Simulation summary

r²SCAN on HSE06 geometries predicts that a defect pair of the Cu interstitial and Al-site Ga in alpha-Al2O3 (charge +2, spin 1/2, about C1 symmetry, nucleus: Al with 6 O at 1.81 to 2.00 Å and 1 Cu at 2.24 Å, 2.24 Å from the atom with the most spin) has an aluminum-27 nuclear quadrupole coupling eQV_zz/h of -1.93 MHz and a N↑ − N↓ in the atom's Voronoi cell of -0.003 electrons.
PBEsol on HSE06 geometries gives Al-site Sr in aluminum nitride AlN (charge 0, spin 1/2, about Cs symmetry, nucleus: Al with 4 N at 1.87 to 1.90 Å, 3.2 Å from the atom with the most spin, mean of 2 alike) an aluminum-27 nuclear quadrupole coupling eQV_zz/h of 2.36 MHz and a N↑ − N↓ in the atom's Voronoi cell of 0.000 electrons.